Simulation summary

| Formula | Space group | Functional | Result |
|---|---|---|---|
| TlFe2Cl8 | C2/m | r2SCAN+U+rVV10 | band centre from the valence band top (filled shells, Cl 3p) -2.46 eV |
| RbTl2SnBr5 | Cmcm | r2SCAN+rVV10 | band centre from the valence band top (filled shells, Sn 5s) -5.30 eV; electrons per atom (filled shells, Sn 5p) 1.6; electrons per atom (filled shells, Br 4p) 5.4; band centre from the valence band top (filled shells, Br 4p) -2.52 eV |
| CsLiInBr3 | P21/m | r2SCAN+rVV10 | band centre from the valence band top (filled shells, Br 4p) -2.28 eV |
| ordered TlBr0.2Cl0.8 | R-3m | r2SCAN+rVV10 | band centre from the valence band top (filled shells, Cl 3p) -2.37 eV |
| K2LaCl5 | Pnma | r2SCAN+rVV10 | band centre from the valence band top (filled shells, Cl 3p) -1.07 eV |
| Na2AgPaS4 | P2/m | DFT-r2SCAN | band centre from the valence band top (filled shells, S 3p) -2.70 eV |
| Cd5GeBr12 | C2/m | r2SCAN+rVV10 | band centre from the valence band top (filled shells, Br 4p) -2.20 eV |
| CsLaMnTe3 | Cmcm | r2SCAN+rVV10 | band centre from the valence band top (filled shells, Mn 3d) -2.80 eV; electrons per atom (filled shells, Te 5s) 1.8; band centre from the valence band top (filled shells, Te 5s) -9.98 eV; electrons per atom (filled shells, Te 5p) 4.8; band centre from the valence band top (filled shells, Te 5p) -1.45 eV |
| NaBa3SbS6 | R-3c | r2SCAN+rVV10 | band centre from the valence band top (filled shells, S 3p) -1.47 eV |
| RbYZnS3 | Cmcm | r2SCAN+rVV10 | band centre from the valence band top (filled shells, S 3p) -1.68 eV |
| RbZnUTe3 | P21/m | r2SCAN+rVV10 | band centre from the valence band top (filled shells, U 5f) -0.63 eV; electrons per atom (filled shells, Te 5s) 1.8; band centre from the valence band top (filled shells, Te 5s) -11.75 eV; electrons per atom (filled shells, Te 5p) 4.7; band centre from the valence band top (filled shells, Te 5p) -3.17 eV |
| CsBa2US5 | Immm | r2SCAN+rVV10 | band centre from the valence band top (filled shells, U 5f) -0.93 eV; electrons per atom (filled shells, S 3p) 4.9; band centre from the valence band top (filled shells, S 3p) -1.76 eV |
| K2Sb2Se5 | P-1 | r2SCAN+rVV10 | band centre from the valence band top (filled shells, Se 4p) -2.54 eV |
| copper indium disulfide (CuInS2) | Pnma | DFT-r2SCAN | band centre from the valence band top (filled shells, S 3p) -3.26 eV |
| Rb2ThSnTe4 | P2/m | r2SCAN+rVV10 | band centre from the valence band top (filled shells, Sn 5s) -5.46 eV; electrons per atom (filled shells, Sn 5p) 1.8; electrons per atom (filled shells, Te 5s) 1.7; band centre from the valence band top (filled shells, Te 5s) -10.43 eV; electrons per atom (filled shells, Te 5p) 4.7; band centre from the valence band top (filled shells, Te 5p) -1.96 eV |
| CmSI | R-3m | r2SCAN+rVV10 | band centre from the valence band top (filled shells, I 5p) -1.66 eV |
| MnGe2Cl6 | C2/m | r2SCAN+U+rVV10 | band centre from the valence band top (filled shells, Cl 3p) -2.56 eV |
| BaGaSb3 | Cc | r2SCAN+rVV10 | band centre from the valence band top (filled shells, Sb 5s) -8.68 eV; electrons per atom (filled shells, Sb 5p) 3.6; band centre from the valence band top (filled shells, Sb 5p) -2.15 eV |
| CaGdCuSe2S | Cmcm | DFT-r2SCAN | band centre from the valence band top (filled shells, Se 4p) -2.58 eV; electrons per atom (filled shells, S 3p) 5.0; band centre from the valence band top (filled shells, S 3p) -3.45 eV |
| Cs3Tl3CdCl8 | R-3m | r2SCAN+rVV10 | band centre from the valence band top (filled shells, Cd 4d) -6.80 eV; electrons per atom (filled shells, Cl 3p) 5.6; band centre from the valence band top (filled shells, Cl 3p) -1.51 eV |
| Cu2CdSiSe2S2 | C2 | DFT-r2SCAN | band centre from the valence band top (filled shells, Se 4p) -3.59 eV; electrons per atom (filled shells, S 3p) 4.9; band centre from the valence band top (filled shells, S 3p) -4.25 eV |
| caesium hexachlorogermanate (Cs2GeCl6) | Fm-3m | r2SCAN+rVV10 | band centre from the valence band top (filled shells, Cl 3p) -1.30 eV |
| Rb2TlInSe4 | I-4 | r2SCAN+rVV10 | band centre from the valence band top (filled shells, In 5s) -5.88 eV; electrons per atom (filled shells, In 5p) 1.6; electrons per atom (filled shells, Se 4p) 4.7; band centre from the valence band top (filled shells, Se 4p) -1.65 eV |
| Hg5In2Se8 | I-4m2 | r2SCAN+rVV10 | band centre from the valence band top (filled shells, Se 4p) -2.30 eV |